Simulation summary

formula; case; theory; remark; areal number density of film Sc to electrode Sr contacts [per nm²]; minimum d(Sc–Sr) across the interface (film Sc, electrode Sr) [Å]; average length of interfacial contacts between Sc atoms of the film and Sr atoms of the electrode [Å]
SrRuO3(001)/wz-Al0.67Sc0.33N(0001)/SrRuO3(001) heterostructure in short circuit with SrO electrode termination at both interfaces; 8 cation planes thick, ordered alloy with zigzag chains of the rarer cation, cubic perovskite SrRuO3 strained to fit the film, abrupt single-domain model, polarity named as it started, at the interface that the polarization points toward; r2SCAN+rVV10; "not checked against measurements; the electrode is strained by up to 6.2%; the film didn't stay uniform, so its phase and any polarization are only the starting ones; an electrode reconstructed"; 7.2; 3.34; 3.58